DFT results

We ran r2SCAN+D3(BJ)-ATM on Mg₂PtZn (space group P6₃/mmc) and found that its energy of formation is -0.58 eV/atom.
When Hg₂Zn₃CdSe₆ (space group P1) is calculated with PET-OMat-S (machine-learned potential), the energy of formation is -0.51 eV/atom.
We ran PET-MAD-S 1.6 (machine-learned potential) on HfZrCN (space group Pmma) and found that its energy of formation is -1.45 eV/atom.
When LuYInGa (space group P4mm) is calculated with HSE06 (remark: doubtful: it includes the strain energy of another functional's geometry), the energy of formation is -0.57 eV/atom.
We ran PBEsol on Sn₃TeSeI₂ (space group Cm) and found that its energy of formation is -0.49 eV/atom.
We ran PET-OMAD-S (machine-learned potential) on Au₂InAg₂Sb (space group P-4m2) and found that its energy of formation is -0.01 eV/atom.
When NbWV₄ (space group F-43m) is calculated with MACE-MPA-0 (machine-learned potential), the energy of formation is -0.07 eV/atom.
When Mg5STe4 (space group I-4m2) is calculated with PET-OMAD-S (machine-learned potential), the energy of formation is -0.92 eV/atom.